First-principles data

PBEsol run on isolated Bi adatom on Pt(111) at an A step (square microfacet) (remark: the same calculation in r2SCAN+rVV10 missed its lab check on barriers) finished: diffusion barrier for hops on the terrace above the step = 0.222 eV, hop barrier for an adatom attached at the step's foot, moving along the step = 0.540 eV, step-down diffusion barrier via the hopping mechanism, relative to the upper-edge site = 0.561 eV, Ehrlich–Schwoebel barrier for hopping (step-descent saddle energy minus terrace saddle energy) = 0.206 eV, activation energy for step descent via the exchange mechanism, starting at the upper edge = 0.664 eV, Ehrlich-Schwoebel (ES) barrier, exchange mechanism, as descent saddle minus terrace saddle = 0.308 eV
PBEsol run on a single Hf adatom at an A step (with a square microfacet) of Cu(111) (remark: the same calculation in r2SCAN+rVV10 missed its lab check on barriers; the adatom is metastable, as it's lower once it enters or rearranges the surface) finished: diffusion barrier for hops on the terrace above the step = 0.062 eV, hop barrier for an adatom attached at the step's foot, moving along the step = 0.261 eV, step-down diffusion barrier via the hopping mechanism, relative to the upper-edge site = 1.098 eV, Ehrlich–Schwoebel barrier for hopping (step-descent saddle energy minus terrace saddle energy) = 1.163 eV, activation energy for step descent via the exchange mechanism, starting at the upper edge = 0.020 eV, Ehrlich-Schwoebel (ES) barrier, exchange mechanism, as descent saddle minus terrace saddle = 0.085 eV
r²SCAN+rVV10 run on isolated Fe adatom at the B-type step (triangular microfacet) on Au(111) (remark: this method missed its lab check on barriers) finished: diffusion barrier for hops on the terrace above the step = 0.055 eV, hop barrier for an adatom attached at the step's foot, moving along the step = 0.415 eV, step-down diffusion barrier via the hopping mechanism, relative to the upper-edge site = 0.475 eV, Ehrlich–Schwoebel barrier for hopping (step-descent saddle energy minus terrace saddle energy) = 0.351 eV, activation energy for step descent via the exchange mechanism, starting at the upper edge = 0.048 eV, Ehrlich-Schwoebel (ES) barrier, exchange mechanism, as descent saddle minus terrace saddle = -0.076 eV
PBEsol run on isolated Pt adatom at the B-type step (triangular microfacet) on Al(111) (remark: the same calculation in r2SCAN+rVV10 missed its lab check on barriers; the adatom is metastable, as it's lower once it enters or rearranges the surface) finished: diffusion barrier for hops on the terrace above the step = 0.139 eV, hop barrier for an adatom attached at the step's foot, moving along the step = 0.504 eV, step-down diffusion barrier via the hopping mechanism, relative to the upper-edge site = 0.623 eV, Ehrlich–Schwoebel barrier for hopping (step-descent saddle energy minus terrace saddle energy) = 0.521 eV, activation energy for step descent via the exchange mechanism, starting at the upper edge = 0.032 eV, Ehrlich-Schwoebel (ES) barrier, exchange mechanism, as descent saddle minus terrace saddle = -0.070 eV
PBEsol run on a single Zn adatom at an A step (with a square microfacet) of Hf(0001) (remark: the same calculation in r2SCAN+rVV10 missed its lab check on barriers) finished: diffusion barrier for hops on the terrace above the step = 0.146 eV, hop barrier for an adatom attached at the step's foot, moving along the step = 0.416 eV, step-down diffusion barrier via the hopping mechanism, relative to the upper-edge site = 0.537 eV, Ehrlich–Schwoebel barrier for hopping (step-descent saddle energy minus terrace saddle energy) = 0.554 eV, activation energy for step descent via the exchange mechanism, starting at the upper edge = 0.698 eV, Ehrlich-Schwoebel (ES) barrier, exchange mechanism, as descent saddle minus terrace saddle = 0.715 eV